DFT results

r2SCAN ΔSCF on r2SCAN+rVV10 geometries predicts that a surface Ir atom (bonded to 9 Ir, and to C of the adsorbate; 0.2 Å above the adsorbate-free surface's top heavy atom; one of 2 alike) beside the adsorbed product of the step ZnEt* → Zn* + Et* (earlier: ZnEt2 dissociates at its bond to Et) on clean Ir(111) surface (surface concentration Γ = 0.98 nm⁻²) (remark: its lab check passed, but had no case like this; the product may have lower forms) has a BE(Ir 4f7/2) relative to the Fermi edge with single-line experimental calibration of 60.48 eV, a ΔEB(Ir 4f7/2) relative to the substrate line of -0.33 eV, an Ir 4f7/2 core-level shift excluding final-state screening, relative to the same line of the substrate of -0.44 eV and a final-state (screening) contribution to the Ir 4f7/2 binding energy shift from the substrate line of 0.11 eV.